compound  system  functional  remark  result
Ge(110), with one H on each top Ge atom  etch step (*Ge)(*GeH)2GeI + I(g) → (*GeH)2GeI2 + *Ge• (I• breaking the Ge-Ge back bond), 1.36 nm² cell  r2SCAN+rVV10  -  zero-point correction to the activation barrier (from the adsorbed state) -0.01 eV
five-coordinate site of α-AlF3(01-12)  ligand transfer F* + SiBr4 → Br* + SiFBr3, which hands Br to a top Al atom (originally bonded to 5 F), 1.92 nm² cell  r2SCAN+rVV10  -  zero-point correction to the activation barrier (from the adsorbed state) 0.00 eV; zero-point correction to the transition-state energy (relative to the separated reactants) 0.02 eV; zero-point correction to the adsorption energy before reaction 0.02 eV
α-cristobalite SiO2(101) surface with 4.9 single silanols/nm²  etch step (*O)SiF2(CH3) + HCl(g) → *OH + SiClF2(CH3)(g) (HCl breaking the last Si-O back bond), 1.63 nm² cell  r2SCAN+rVV10  -  zero-point correction to the activation barrier (from the adsorbed state) 0.08 eV; zero-point correction to the transition-state energy (relative to the separated reactants) 0.13 eV; zero-point correction to the adsorption energy before reaction 0.05 eV; zero-point correction to the reaction energy (from the separated reactants to the separated products) 0.10 eV
amorphous Si3N4 with NH2 and NH surface densities of 4.3 and 4.3 nm⁻²  etch step (*N)Si(OH)3 + H2O(g) + H2O(g) → *NH + H2O(g) + Si(OH)4(g) (H2O breaking the last Si-N back bond, with a second H2O as the proton's relay; once the site has reacted with 2 H2O), at the Si that starts bonded to O at 1.63, O at 1.64, O at 1.64 and N at 1.71 Å, whose 1.71 Å bond breaks, 1.16 nm² cell  r2SCAN+rVV10  one patch of a glass that a learned potential made; one site of one small amorphous model; the surface is metastable, as it has a lower form  zero-point correction to the activation barrier (from the adsorbed state) -0.09 eV; zero-point correction to the transition-state energy (relative to the separated reactants) 0.13 eV; zero-point correction to the co-adsorption energy of both molecules before reaction 0.22 eV
(11-20) surface of AlN, otherwise clean  reaction H2O(g) + H* → OH* + H2(g) (exchange with a surface group; the molecule's H atom bonds to the surface group's H atom, and the rest of the molecule stays on the surface) at a surface Al atom, 1.07 nm² cell  r2SCAN+rVV10  the saddle may be that of another motion  zero-point correction to the activation barrier (from the adsorbed state) -0.18 eV; zero-point correction to the transition-state energy (relative to the separated reactants) -0.06 eV
InAs(110) clean surface  reaction Ti(NMe2)4 → Ti(NMe2)3* + NMe2* (dissociative adsorption), 1.57 nm² cell  r2SCAN+rVV10  the saddle covers only a later part of the step  zero-point correction to the activation barrier (from the adsorbed state) 0.00 eV; zero-point correction to the transition-state energy (relative to the separated reactants) 0.02 eV
fluorinated α-Al2O3(0001) with 5.1 terminal F and 5.1 μ-F per nm²  etch step *AlF2 + *O + HF(g) + HF(g) → *AlF2-F + *O-H + HF(g) (HF splitting its H-F bond over AlF2 and O, with a second HF as the proton's relay), 1.37 nm² cell  r2SCAN+rVV10  the molecule first splits at other atoms; the saddle covers only a later part of the step  zero-point correction to the activation barrier (from the adsorbed state) 0.02 eV; zero-point correction to the transition-state energy (relative to the separated reactants) 0.17 eV
amorphous HfO2 with 6.7 OH per nm²  reaction O-H* + AlMe2Cl → O-AlMeCl* + CH4 (first ligand exchange), 1.19 nm² cell  r2SCAN+rVV10  one patch of a glass that a learned potential made; other bonds change too  zero-point correction to the activation barrier (from the adsorbed state) -0.10 eV; zero-point correction to the transition-state energy (relative to the separated reactants) -0.02 eV; zero-point correction to the reaction energy (from the separated reactants to the separated products) 0.07 eV
MgO(100) clean surface  reaction AlMe3 → AlMe2* + Me* (dissociative adsorption), 1.41 nm² cell  r2SCAN+rVV10  -  zero-point correction to the activation barrier (from the adsorbed state) -0.06 eV; zero-point correction to the transition-state energy (relative to the separated reactants) -0.04 eV; zero-point correction to the adsorption energy before reaction 0.02 eV; zero-point correction to the reaction energy (from the separated reactants to the product) -0.03 eV
amorphous Si2N2O terminated with 1.7 NH2, 3.4 OH and 3.4 NH groups per nm²  etch step (*O)Si(OH)3 + H2O(g) + H2O(g) → *OH + H2O(g) + Si(OH)4(g) (H2O breaking the last Si-O back bond, with a second H2O as the proton's relay; once the site has reacted with 2 H2O), at the Si that starts bonded to O at 1.62, O at 1.63, O at 1.63 and O at 1.68 Å, whose 1.68 Å bond breaks, 1.18 nm² cell  r2SCAN+rVV10  one patch of a glass that a learned potential made; one site of one small amorphous model; the saddle covers only a later part of the step; the surface is metastable, as it has a lower form  zero-point correction to the activation barrier (from the adsorbed state) -0.02 eV; zero-point correction to the transition-state energy (relative to the separated reactants) 0.18 eV
Ni(111) whose terrace holds 1.2 Br atoms per nm²  etch step *Ni + *Br → NiBr(g) (the Ni is an adatom, and takes Br from the terrace), 0.83 nm² cell  r2SCAN+rVV10  -  zero-point correction to the activation barrier -0.01 eV
LiF (100) surface  ligand transfer F* + SiI4 → I* + SiFI3, which hands I to a top Li atom (originally bonded to 5 F), 1.18 nm² cell  r2SCAN+rVV10  -  zero-point correction to the activation barrier (from the adsorbed state) 0.02 eV; zero-point correction to the transition-state energy (relative to the separated reactants) 0.02 eV; zero-point correction to the adsorption energy before reaction 0 eV